First-principles data

## O8 U3 [Cmmm]
r2SCAN+U results
electron effective mass along the c axis: 13 mₑ

## Al2 O6 Se1 [Pnnm]
r²SCAN results
EFG Vzz (Al): -0.33 ×10²¹ V/m²
η of the EFG at Al: 0.88
magnitude of the Al quadrupole coupling constant: 1.16 MHz
maximum aluminum nuclear quadrupole resonance (NQR) frequency: 0.314 MHz
EFG Vzz (Se): -7.99 ×10²¹ V/m²
η of the EFG at Se: 0.14